First-principles data

With optB86b-vdW, we obtain for SnP2S6 (R3) a V/N of 22.6 Å^3/atom.